polar orthorhombic Hf0.5Zr0.5O2 (space group Pca2₁), lattice-matched to the polar phase's (011) plane under -2% biaxial strain, own minimum-energy orientation, cation disorder from a single Hf16Zr16O64 SQS by r²SCAN+rVV10 (remark: not checked against measurements) → ΔE vs. polar Pca21 film 0.0 meV per formula unit
antipolar orthorhombic (Pbca) HfO2 with Al on 12.5% of the cation sites and compensating vacancies on 3.12% of the O sites, clamped to the polar phase's (111) plane at 0% biaxial strain, in its own lowest orientation, one quasi-random Hf28Al4O62 cell by PBEsol (remark: not checked against measurements; a more distorted form of the stress-free polar phase is lower) → ΔE vs. polar Pca21 film 3.3 meV per formula unit
o-ZrO2 (Pca2₁, polar) with 1.56% of O sites vacant and uncompensated, Zr32O63 cell, energetically most favorable orientation of this phase when held to the polar phase's (111) plane at -2% equibiaxial strain by r²SCAN (remark: not checked against measurements) → ΔE vs. polar Pca21 film -0.4 meV per formula unit
tetragonal (P42/nmc) ZrO2 with Nd on 6.25% of the cation sites and compensating vacancies on 1.56% of the O sites, clamped to the polar phase's (111) plane at 0% biaxial strain, in its own lowest orientation, one quasi-random Zr30Nd2O63 cell by r²SCAN+rVV10 (remark: this method missed its lab check; the tetragonal cell is distorted, and is tetragonal only on average) → ΔE vs. polar Pca21 film 0.0 meV per formula unit
HfO2 in the antipolar Pbca structure with a cation-site Ti doping level of 12.5%, lattice-matched to the polar phase's (111) plane under 0% biaxial strain, own minimum-energy orientation, cation disorder from a single Hf28Ti4O64 SQS by LDA (remark: not checked against measurements) → ΔE vs. polar Pca21 film -15.1 meV per formula unit